First-principles data

formula	space group	method	result
LaNbMnGe2	I-4m2	DFT-r2SCAN	volume 20 A^3/atom
triclinic C$_8$H$_{10}$CuN$_8$O$_6$	No. 2	r2SCAN+rVV10	300 K effective density of valence-band states N$_V$ 1.2e+21 cm⁻³; spacing between the uppermost valence band and the next one of like spin 0.11 eV; energy spacing ΔE between the α- and β-spin valence-band tops 0.07 eV
scheelite-type HoCrO$_4$	-	r2SCAN+U	elastic shear modulus 65.2 GPa; Young's modulus (Y) 173 GPa; ν 0.33; mass per unit volume 6.74 g/cm^3; K 163 GPa; universal elastic anisotropy (A$_U$) 0.54
C5H5NO2	P212121	r2SCAN+rVV10 shifted to the HSE06 gap	E$_{onset}$ (direct absorption, α = 1/μm) 4.73 eV; theoretical excess of the optical onset over the energy gap 0.01 eV; E$_{onset}$ (direct absorption, α = 10/μm) 4.74 eV; α$_{direct}$ at λ = 589 nm 0.00 per μm; theoretical maximum power conversion efficiency of a 0.5 μm thick solar cell from direct absorption 0.0 %